First-principles data

[r2SCAN meta-GGA] Mo (molybdenum) [Im-3m], ordered substitutional alloy with Ni occupying 1/16 of the Mo sites, neutral Mo15Ni cell of symmetry Pm-3m, in tension along [100], other stresses relaxed: spacing of the Mo-Mo neighbours stretched most by the load at 0% strain in tension = 3.139 angstrom, spacing of the Mo-Mo neighbours stretched most by the load at 1% strain in tension = 3.173 angstrom, spacing of the Mo-Mo neighbours stretched most by the load at 2.5% strain in tension = 3.224 angstrom, spacing of the Mo-Mo neighbours stretched most by the load at 5% strain in tension = 3.309 angstrom, spacing of the Mo-Mo neighbours stretched most by the load at 7.5% strain in tension = 3.394 angstrom, spacing of the Mo-Mo neighbours stretched most by the load at 10% strain in tension = 3.476 angstrom